Computed values

We ran DFT-HSE06 on Bi2 Li4 Sr1 (No. 12) and found that its median energy of the optical transitions is 3.448 eV.
We ran DFT-PBEsol on Al replacing Ge in Co6 Ge2 Si1 (No. 189) (substituted fraction x = 1/6) and found that its substitution energy is -0.2 eV.